Computed values

[PBEsol] Ta (#229), N interstitial at the 1/2⟨111⟩ 71° mixed dislocation, 1/2⟨111⟩(110) slip system, dislocation line along ⟨111⟩, one defect every 8.5 Å along the dislocation: dNN(N) at the dislocation core = 2.09 Å, Löwdin charge on N at the dislocation core = -0.59 e, lowest-energy site to core center distance = 2.8 Å, Voronoi excess volume of its most favourable core site before segregation = 2.8 %
[r2SCAN+rVV10] 4H-SiC(000-1), with one H on each top C atom, etch step (*Si)CH3 → *SiH + CH2(g) (CH2 leaving; once the site has reacted with 2 H2), 0.98 nm² cell (remark: may include the relief of strain in an etched pit; on the hexagonally stacked one of this polytype's two terraces): ΔE_ZPE to the separated products = -0.30 eV
[DD-RSH-CAM] ordered AlSb0.5As0.5 (#115), As-site Sn, ordered alloy (remark: not converged with the cell's size; spin-orbit coupling matters here, and is left out; a charge may not be stable; this method missed its lab check): transition level ε(+/0) measured from the VBM = 0.01 eV, transition level ε(+/0) measured down from the CBM = 1.41 eV
[PBEsol] Cu (#225), ordered alloy with Ca substituting for 1 of 16 Cu atoms, neutral Cu15Ca cell of space group Im-3m, uniaxial tension along [110], other stress components relaxed (remark: not checked against measurements; earlier instabilities weren't tested): theoretical tensile strength, taken at the first true-stress peak = 3.41 GPa, engineering tensile strain at peak stress = 6.2 %, relative change in ideal tensile strength (ITS) compared with the undoped material = -39.9 %